{"formula": "Na2HF", "sg": "P4/mmm", "case": "(110) surface, 9.4 Å film", "xc": "DFT (PBEsol)", "film thickness (nucleus to nucleus) [angstrom]": 7.228, "shortest interatomic distance [angstrom]": 2.320}
{"formula": "(110)-oriented rutile hafnium dioxide surface", "sg": "P42/mnm", "case": "t_film = 3.5 Å", "xc": "r2SCAN meta-GGA", "mean nearest-neighbour (NN) spacing [angstrom]": 2.043, "film thickness (nucleus to nucleus) [angstrom]": 2.552, "shortest interatomic distance [angstrom]": 2.031}
{"formula": "GaAl2P3", "sg": "Imm2", "case": "(100) surface, 7.7 Å film", "xc": "WC", "remark": "doubtful: it includes the strain energy of another functional's geometry", "specific surface energy [J/m^2]": 0.94}
{"formula": "PdAu2", "sg": "Cmcm", "xc": "DFT-LDA", "density of states N(E) averaged over approximately E_F ± 0.2 eV [states/eV per atom]": 0.317}
{"formula": "cadmium(II) sulfide", "sg": "R3m", "case": "neutral S vacancy, Cd-rich chemical potentials, 32 atoms per supercell, biaxial ε_∥ = -0.75% in (111)", "xc": "DFT (PBEsol)", "E_f [eV]": 1.41}
{"formula": "copper", "case": "(111)-oriented film, roughly 10 Å in thickness, outermost Cu sites occupied by Sb", "xc": "r2SCAN meta-GGA", "computed energy gap [eV]": 0.00}
{"formula": "(10-10)-oriented PtZnSn2 surface", "sg": "P-3m1", "case": "t_film = 15.2 Å", "xc": "DFT (PBEsol)", "workfunction [eV]": 4.31}
{"formula": "(110)-oriented PbGe surface", "sg": "F-43m", "case": "t_film = 6.8 Å", "xc": "r2SCAN meta-GGA", "remark": "doubtful: it includes the strain energy of another functional's geometry", "specific surface energy [J/m^2]": 0.59}
{"formula": "(10-10)-oriented ZnAl2 surface", "sg": "P-3m1", "case": "t_film = 7.3 Å", "xc": "r2SCAN+D4", "remark": "doubtful: it includes the strain energy of another functional's geometry", "specific surface energy [J/m^2]": 1.09}
{"formula": "Zr3SiGe2N8", "sg": "C2", "xc": "DFT (PBE)", "mass density [g cm⁻³]": 5.186, "mean nearest-neighbour (NN) spacing [angstrom]": 1.873, "unit-cell parameter a [angstrom]": 9.687, "unit cell dimension b [angstrom]": 7.487, "length of lattice vector c [angstrom]": 6.829, "β (conventional cell) [°]": 133.7}
{"formula": "WTiSi2", "sg": "P-6m2", "xc": "r2SCAN meta-GGA", "computed energy gap [eV]": 0.00}
{"formula": "Al4Sb3As", "sg": "P-43m", "xc": "PET-OMAD-S (machine-learned potential)", "B_0 [GPa]": 54}
{"formula": "ZrSn3Se8", "sg": "P-3m1", "case": "2D slab, 2-layer stack", "xc": "PET-OMAD-S+D3(BJ) (machine-learned potential)", "cleaving energy [J/m^2]": 0.62}
{"formula": "TcNi3", "sg": "Pm-3m", "xc": "MACE-MPA-0 (machine-learned potential)", "B_0 [GPa]": 197}
{"formula": "BiGaO3", "sg": "R32", "xc": "DFT (PBE)", "heat of formation [eV atom⁻¹]": -1.35}
{"formula": "La2BiO2", "sg": "I4/mmm", "case": "La-site Nd, substituted fraction x = 1/10", "xc": "MACE-MPA-0 (machine-learned potential)", "substitution energy [eV]": 0.14}
{"formula": "(10-10)-oriented PbSnS2 surface", "sg": "R-3m", "case": "t_film = 8.3 Å", "xc": "DFT (PBE)", "computed energy gap [eV]": 0.46, "measured": "bulk PbSnS2 (Pnma): optical gap = 1.05 eV"}
{"formula": "La5Sb3", "sg": "P63/mcm", "case": "neutral La interstitial, 32-atom cell", "xc": "DFT (PBEsol)", "remark": "doubtful: the result may have an error that comes from the set-up or the analysis", "maximum displacement of a host atom from its unrelaxed position [angstrom]": 2.334}
{"formula": "ScGa2AlO6", "sg": "R3", "case": "neutral Al-on-Sc antisite, 40 atoms/cell", "xc": "B3LYP", "computed width of the largest electronic gap close to E_F [eV]": 5.975, "computed HOMO-LUMO energy gap ΔE_HL [eV]": 5.975}
{"formula": "nickel monosilicide", "case": "(001)-oriented film, slab thickness of about 8 Å", "xc": "r2SCAN+SOC", "computed energy gap [eV]": 0.00}
{"formula": "BiCu", "sg": "P63/mmc", "xc": "r2SCAN meta-GGA", "density of states N(E) averaged over approximately E_F ± 0.2 eV [states/eV per atom]": 0.393, "average electron speed at the Fermi level [10⁵ m/s]": 8.788}
{"formula": "Li3Cl2Br", "sg": "P3m1", "case": "neutral Cl-on-Br antisite (site 1 of 2), 36-atom cell, μ_i = μ_i(pure element)", "xc": "DFT (PBE)", "E_f [eV]": -0.48}
{"formula": "(010)-oriented Ga2AlAs2Sb surface", "sg": "Cm", "case": "t_film = 8.4 Å", "xc": "r2SCAN meta-GGA", "ionization potential [eV]": 5.18}
{"formula": "tetradymite Bi2Te2S", "case": "2D slab, 2-layer stack", "xc": "DFT-LDA", "ionization potential [eV]": 5.32}
{"formula": "LiNH2O3", "sg": "P21/c", "case": "2D slab, 2-layer stack", "xc": "rev-vdW-DF2", "remark": "doubtful", "harmonic mean of the directional hole effective masses [m₀]": 3.822}
{"formula": "SrEuSi2Ge2", "sg": "Imm2", "xc": "r2SCAN meta-GGA", "net spin moment [μB/atom]": 1.14}
{"formula": "zinc-blende GaP", "sg": "F-43m", "case": "(110) surface, 15.6 Å film", "xc": "DFT (PBEsol)", "computed energy gap [eV]": 1.08, "measured": "bulk GaP (zinc blende, F-43m): band gap = 2.26 eV (indirect)"}
{"formula": "MoReSn2S8", "sg": "P3m1", "xc": "PBE+D3(BJ)", "unit-cell parameter a [angstrom]": 3.392, "length of lattice vector c [angstrom]": 23.59}
{"formula": "ScCoSi", "sg": "Pnma", "case": "(010) surface, 5.9 Å film", "xc": "DFT (PBEsol)", "remark": "doubtful: it includes the strain energy of another functional's geometry", "specific surface energy [J/m^2]": 2.29}
{"formula": "MnCo", "sg": "P-6m2", "xc": "DFT (PBE)", "density of states N(E) averaged over approximately E_F ± 0.2 eV [states/eV per atom]": 1.293, "average electron speed at the Fermi level [10⁵ m/s]": 3.166}
{"formula": "Zr3Ta3Al2C4", "sg": "P-3m1", "case": "neutral Al vacancy, 36-atom cell, from the pure elements", "xc": "DFT (PBEsol)", "E_f [eV]": 3.52}
{"formula": "Al3SbAs2", "sg": "P3m1", "xc": "DFT (PBEsol)", "remark": "doubtful", "unit-cell parameter a [angstrom]": 4.129, "length of lattice vector c [angstrom]": 10.13, "mean nearest-neighbour (NN) spacing [angstrom]": 2.492}